DFT results

At the HSE06 level, the (100) facet of Ge5Si in C2/m (hydrogen-terminated film, 11.9 Å thick) shows an ionization potential (IP) of 4.64 eV.

According to HSE06, a 2D form of GeTe (germanium(II) telluride) in R-3m (1 layer thick) has an ionization potential (IP) of 4.55 eV.

According to r2SCAN, a film with its surfaces parallel to the (11-20) planes of MgSn2As2 (≈8-Å-thick layer with the outermost Sn substituted by Ge, indices in the ordered crystal's lattice basis) has an ionization potential (IP) of 4.83 eV.

At the PBEsol+D3 level, the (110) facet of NaAlSe2 in I-42d (thickness t = 11.7 Å) shows an ionization potential (IP) of 5.45 eV.

At the AM05 level, the (001) surface of InI2 in Pnna (5.5 Å film) shows an ionization potential (IP) of 6.01 eV.

At the r2SCAN level, the (100) facet of CaAl2Te4 in I422 (thickness t = 4.0 Å) shows an ionization potential (IP) of 5.70 eV.

At the r2SCAN level, the (11-20) facet of PdZnF6 in R-3 (thickness t = 5.0 Å) shows an ionization potential (IP) of 8.91 eV.

According to HISS, the (010) facet of anticotunnite dilithium sulfide (thickness t = 7.5 Å) has an ionization potential (IP) of 5.72 eV.